AlPSiS in P3m1, sheet, 2 layers by LDA (remark: doubtful) -> VBM depth below vacuum 6.34 eV
PdTl2ClBr3 in Amm2, No. 38, (010)-oriented surface, 10.1 Å film by HSE06 -> theoretical minimum direct band gap 2.379 eV
Cu2ScSi in Cmcm, No. 63, (001)-oriented surface, 6.3 Å film by HSE06 (remark: doubtful: it includes the strain energy of another functional's geometry) -> γ_surf 1.61 J/m²
potassium hexachloromanganate(IV) (K2MnCl6) in Fm-3m, No. 225, fluorine at the chlorine position (F_Cl), 1 in 24 by HSE06 (remark: doubtful) -> theoretical widest gap in the density of states around EF 1.837 eV